gallium arsenide, B–vacancy defect pair (B_Ga–V_As), charge +3, atom: Ga with 3 As at 2.39 Å, 3.0 Å from the defect by HSE06 ΔSCF on r²SCAN geometries (remark: such values missed their lab check, which had only other elements; one k-point can split like atoms by about 0.3 eV) -> core-level Ga 2p binding-energy shift (relative to the perfect crystal) 1.24 eV
Rh(C5H7O2)3 adsorbed on the (100) facet of Rh, acac: acetylacetonate by rev-vdW-DF2 -> zero-point energy change on adsorption -0.12 eV, net Bader charge on the adsorbate -0.54 e, work function change on adsorption (one adsorbate per 1.82 nm²) -1.30 eV, highest harmonic wavenumber of the adsorbate 3113 cm-1
reaction Mo(C6H6)2* + O* → Mo(cyclo[CCHCHCHCHCH])(C6H6)* + OH* on Mo(321) by harmonic transition-state theory on r²SCAN+rVV10//rev-vdW-DF2 (remark: the same calculation in rev-vdW-DF2 missed its lab check on barriers; an adsorbate's ring lies on the surface, and has nearly left its metal; the barrier may be far too high, as the path may not begin at the reactant's lowest pose) -> log10 of the forward rate constant in s⁻¹ (200 °C, per site at unit coverages) -2.7, log10 of the forward rate constant in s⁻¹ (300 °C, per site at unit coverages) -0.1, log10 of the forward rate constant in s⁻¹ (400 °C, per site at unit coverages) 1.8, log10 of the backward rate constant in s⁻¹ (300 °C, per site at unit coverages) 0.0
Nb4N3 (I4/mmm), Ga on N's site, the lowest of the inequivalent sites by RPBE on r²SCAN geometries (remark: not checked against measurements) -> solution energy (against bulk Ga and N2) 5.73 eV
amorphous InGaO_x (In/Ga = 1/5), O vacancy holding one H (charge 0; as H on metal; the missing O was bonded to 1 In and 2 Ga; nearest metals Ga at 1.7 Å, In at 1.9 Å, Ga at 2.3 Å, Ga at 3.3 Å and In at 3.4 Å) by HSE06 on r²SCAN geometries (remark: not checked against measurements; a learned potential made the glass; this form is never the stable one in HSE06) -> standard deviation of the whole ESR pattern from In, Ga and H hyperfine splittings 125.9 mT, standard deviation of the whole ESR pattern from In, Ga and H hyperfine splittings (without the nucleus that adds most) 38.5 mT, participation ratio of the spin (as a share of a cell of about 180 atoms) 0.028
SiH3 on NiSi(111) with mixed Ni/Si termination and a dmap precoverage of 1.9 per nm², 1.54 nm² cell, dmap: 1-dimethylamino-2-propoxide by r²SCAN+rVV10//rev-vdW-DF2 (remark: the same calculation in rev-vdW-DF2 missed its lab check on clean surfaces; the layer has a lower arrangement that the search missed; the clean surface's cell may differ in width) -> change in adsorption energy from the clean surface (positive if weaker) -0.06 eV
bare Ta(110), ordered monolayer of the alkyne C8H6 (R-C≡CH → RCC* + ½ H2, R = phenyl), 5.21 molecules per nm², 2 per cell by rev-vdW-DF2 (remark: this kind of calculation missed its lab check; such changes were mostly too negative) -> change in work function on coating -0.85 eV
amorphous InGaZnO4 of low density (5.24 g/cm³), nearest metal to an H on metal at an O vacancy holding one H (charge -1; with two electrons trapped on metals) by r²SCAN ΔSCF (remark: not checked against measurements; a learned potential made the glass; without the cell's charged background, about 0.2 eV higher per unit of positive charge; some sites may ionize in a larger cell; some sites include a lasting rearrangement of the glass; most sites are probably less stable than at charge +1) -> core-level Ga 2p binding-energy shift (relative to its element's mean in the defect-free film, mean over 16 sites where that is Ga) -0.04 eV, core-level Ga 2p binding-energy shift (relative to its element's mean in the defect-free film, lowest of 16 sites where that is Ga) -0.45 eV, core-level Ga 2p binding-energy shift (relative to its element's mean in the defect-free film, highest of 16 sites where that is Ga) 0.53 eV, core-level Ga 2p binding-energy shift (relative to its element's mean in the defect-free film, mean over the 13 sites where it's bonded to 3 O and 1 H) 0.00 eV